r2SCAN+rVV10 run on MgYScAl in F4̄3m, (110) slab, 10.0 Å film finished: DOS within ~0.2 eV of E_F = 0.862 states/eV per atom
DD-r2SCANH+SOC run on ordered In₀.₂₅Ga₀.₂₅Al₀.₅N in Amm2 finished: theoretical largest energy gap near the Fermi level = 3.522 eV, theoretical energy gap between occupied and unoccupied states = 3.522 eV
LDA run on GeSiC in P1, neutral hydrogen at an interstitial site, 48-atom cell finished: DOS within ~0.4 eV of E_F = 0.111 states/eV per atom
r2SCAN run on La₃Al₃Si in Imm2, (010) slab, 8.8 Å film finished: ⟨d_NN⟩ = 2.789 Å, distance between the top and bottom atomic planes of the slab = 6.801 Å, closest atom–atom distance = 2.488 Å